DFT results

An O atom (bonded to 2 In and 1 Ga; 2.75 Å from the defect) at interstitial H (charge +1; as a hydroxyl; nearest metals Zn at 2.4 Å, Zn at 2.4 Å, In at 2.5 Å, Ga at 2.6 Å and Ga at 2.9 Å) in melt-quenched amorphous InGaZnO4 (quench rate 3 K/ps) was studied in DFT-r2SCAN (remark: not checked against measurements; a learned potential made the glass; includes a lasting rearrangement of the glass; without the cell's charged background, about 0.2 eV higher per unit of positive charge; with the core hole its sign may differ), where its O 1s binding energy shift without final-state effects, relative to the O average in the defect-free film equals -0.57 eV and its O 1s binding energy shift without final-state effects, relative to the same atom in the absence of the defect equals 0.04 eV.